compound  symmetry  system  functional  remark  energy of formation [eV]
rhombohedral Sb2Se3  R-3m  neutral Se self-interstitial, Sb-rich limit, 35-atom supercell  PET-OMAD-S+D3(BJ) (machine-learned potential)  -  2.12
ordered W0.5Mo0.5S0.25Te1.75  Pm  neutral W vacancy (10-fold site), pure-element reservoirs, 24-atom supercell  r2SCAN+rVV10  doubtful: it includes the strain energy of another functional's geometry  2.87
MnFeCoSi  F-43m  neutral Mn-on-Co antisite, 32-atom cell, from the pure elements  DFT-PBEsol  doubtful: it includes the strain energy of another functional's geometry  0.09
ordered In0.4Ga0.4Al0.2P  Cm  neutral Ga vacancy (site 1 of 2), pure-element reservoirs, 30-atom supercell  DFT-PBEsol  doubtful  4.19
ordered Hf0.75Zr0.25N  Pm-3m  neutral N vacancy (next to 4 Hf and 2 Zr), pure-element reservoirs, 32-atom supercell  SevenNet-l3i5 (machine-learned potential)  -  2.90
ordered Mg0.75Zn0.25O  Pm-3m  neutral O vacancy (next to 6 Mg), pure-element reservoirs, 32-atom supercell  MACE-MPA-0 (machine-learned potential)  -  7.46
Li2Mg3As2Se  P4/mmm  neutral Se vacancy, pure-element reservoirs, 32-atom supercell  DFT-PBEsol  -  3.17
In6PtGe2O9  Fm-3m  neutral O vacancy (14-fold site), pure-element reservoirs, 36-atom supercell  optB88-vdW  doubtful: it includes the strain energy of another functional's geometry  4.28
WSTe  P-6m2  neutral Te-on-W antisite (next to 6 S), 24-atom cell, from the pure elements  DFT-PBE  doubtful: it includes the strain energy of another functional's geometry  5.11
InAl5As6  P1  neutral Li interstitial, 24-atom cell, from the pure elements  DFT-PBEsol  -  0.26
Bi3TeSe2  P3m1  neutral Se antisite on the Bi site (site 6 of 6), pure-element reservoirs, 36-atom supercell  PET-OMat-S+D3(BJ) (machine-learned potential)  -  1.62
Ga3BP3Sb  P3m1  neutral P antisite on the Ga site (site 2 of 3), pure-element reservoirs, 32-atom supercell  DFT-PBEsol  -  2.19
Ti4CN3  Cmmm  neutral O interstitial, 32-atom cell, from the pure elements  DFT-PBEsol  -  2.08
Ba2TiO4  I4/mmm  neutral O vacancy (next to 2 Ti), 35-atom cell, from the pure elements  DFT-PBEsol  -  5.50
Si3CGe2  P3m1  neutral C antisite on the Ge site (site 1 of 2), pure-element reservoirs, 24-atom supercell  DFT-PBEsol  -  0.37
RhCo  R-3m  neutral Co antisite on the Rh site, Rh-rich limit, 32-atom supercell  SevenNet-0 (machine-learned potential)  -  -0.33